{"formula": "glassy InGaZnO4", "case": "H atom (of a hydroxyl; nearest O at 0.983 and 1.80 Å; its O has Ga at 2.02 Å (which has 5 O), In at 2.28 Å (6 O), In at 2.33 Å (5 O)) at interstitial H (charge +1; as a hydroxyl; nearest metals In at 2.5 Å, In at 2.7 Å, In at 2.7 Å, Ga at 2.7 Å and Ga at 2.8 Å)", "xc": "r²SCAN", "remark": "such values missed their lab check, which had only other elements; a learned potential made the glass", "quadrupolar coupling C_Q(²H) [MHz]": 0.240, "electric field gradient asymmetry parameter": 0.07}